r²SCAN (VASP) run on germanium (Ge) (Fd-3m), He interstitial at the (111) coherent twin boundary, charge state 0 finished: Bader charge of He (on the lowest site in the fault) = -0.1 e, shortest He-Ge distance (on the lowest site in the fault) = 2.666 Å, Bader charge of He (far from the fault) = -0.1 e, shortest He-Ge distance (far from the fault) = 2.507 Å, relaxation volume (far from the fault) = 4.2 Å³
DFT-r2SCAN run on iridium (Ir) (Fm-3m), helium interstitial at an intrinsic-type stacking fault with (111) fault plane finished: Bader charge of He (on the lowest site in the fault) = -0.09 e, distance from He to its nearest atom (on the lowest site in the fault) = 1.832 Å, Bader charge of He (far from the fault) = -0.10 e, distance from He to its nearest atom (far from the fault) = 1.757 Å, relaxation volume (far from the fault) = 7.6 Å³
DFT-r2SCAN run on indium(III) nitride (InN) (P63mc), helium interstitial at the I1 intrinsic stacking fault on the (0001) plane, charge state 0 finished: Bader charge of He (on the lowest site in the fault) = -0.08 e, distance from He to its nearest atom (on the lowest site in the fault) = 2.208 Å, Bader charge of He (far from the fault) = -0.07 e, distance from He to its nearest atom (far from the fault) = 2.355 Å, relaxation volume (far from the fault) = 2.9 Å³
r²SCAN+rVV10 run on a-SiO2 (normal density, bond-switching model), one He atom, solute at rest in its lowest-energy site in one amorphous cell, centred 3.1 Å from the nearest atom of the solute-free host, minimum solute–host separation r(He–O) = 3.11 Å (remark: the glass is a bond-switching model) finished: Bader charge of He = -0.01 e, largest displacement of an atom of the glass = 0.02 Å, strain energy of the glass = 0.00 eV